First-principles data

Crystal	System	Theory	Remark	Surface energy per unit area (mean of both faces) [J m⁻²]	E − E(bulk monoclinic P21/c) [meV per cation]	Unsigned vacuum potential jump ΔV_vac between opposite faces [eV]
freestanding HfO2 membrane with (110) faces and 7 cation layers, derived from the tetragonal P42/nmc polymorph	indexing cell: 3.6 × 3.6 × 5.2 Å, adsorbates: none, symmetry: constrained	r2SCAN on r2SCAN+rVV10 geometries	not checked against measurements; keeps its phase only while its symmetry is held	1.93	595.8	0.00